DFT results

[DFT (LDA)] ordered In0.6Ga0.4P (space group Imm2) (remark: doubtful: it includes the strain energy of another functional's geometry): formation energy = -0.3 eV/atom
[r2SCAN+SOC] AgAuTe2 (space group C2/m): formation energy = -0.1 eV/atom